EAM (force field) run on cubic Co₄AlFe₃ [Im3̄m, cubic] finished: volume = 11.7 Å³/atom
LDA run on trigonal CoNi₂Si₆ [P3̄m1, trigonal] finished: density of states within about 0.2 eV of the Fermi level = 0.182 states/eV per atom
SevenNet-0 (machine-learned potential) run on Bi2ScTiO6 [R3] finished: shear modulus (Hill average) = 36.41 GPa, Young's modulus (Hill average) = 97.15 GPa, highest zone-centre vibration of the computed cell = 578.3 cm⁻¹, Poisson's ratio (Hill average) = 0.334, longitudinal speed of sound in a polycrystal = 4.415 km/s, transverse speed of sound in a polycrystal = 2.203 km/s
r2SCAN run on rock-salt zirconium carbide [Fm3̄m, cubic] finished: lattice constant a = 4.713 Å, density = 6.550 g/cm³, mean distance to the nearest neighbour = 2.357 Å, shortest distance between two atoms = 2.357 Å; vs experimental value: a = 4.685 Å, density 6.73 g/cm³ (cubic, 293 K)